{"formula": "cristobalite-type boron arsenate", "xc": "DFT-r2SCAN", "√⟨u²⟩ per Cartesian component for B at 298 K [Å]": 0.075, "√⟨u²⟩ per Cartesian component for As at 298 K [Å]": 0.067, "√⟨u²⟩ per Cartesian component for O at 298 K [Å]": 0.087}
{"formula": "SSe2Zr", "sg": "P2_1/m, No. 11", "xc": "r2SCAN+rVV10", "√⟨u²⟩ per Cartesian component for Zr at 298 K [Å]": 0.081, "√⟨u²⟩ per Cartesian component for Se at 298 K [Å]": 0.095, "√⟨u²⟩ per Cartesian component for S at 298 K [Å]": 0.105}
{"formula": "Li2CrVO4", "sg": "C2/m", "xc": "r2SCAN+U", "√⟨u²⟩ per Cartesian component for Li at 298 K [Å]": 0.117, "√⟨u²⟩ per Cartesian component for Cr at 298 K [Å]": 0.057, "√⟨u²⟩ per Cartesian component for V at 298 K [Å]": 0.059, "√⟨u²⟩ per Cartesian component for O at 298 K [Å]": 0.069}
{"formula": "CuNiF4", "sg": "P21/c", "xc": "r2SCAN+U", "√⟨u²⟩ per Cartesian component for Cu at 298 K [Å]": 0.083, "√⟨u²⟩ per Cartesian component for Ni at 298 K [Å]": 0.076, "√⟨u²⟩ per Cartesian component for F at 298 K [Å]": 0.104}